When a sheet of rhombohedral InAlTe3 (space group R3m, No. 160) (1L) is calculated with r2SCAN+D3(BJ) (remark: doubtful), the E_vac − EF is 5.40 eV.